Calculated properties

With SevenNet-l3i5 (machine-learned potential), we obtain for RbKNb$_{2}$O$_{6}$ in P4/mmm, tetragonal (uniaxial ε_[001] = +1.6%, ε$_{⊥}$ = 0) an E(ε) − E(0) of 3.810 meV/atom and a uniaxial tensile stress (negative in compression) of 5.483 GPa.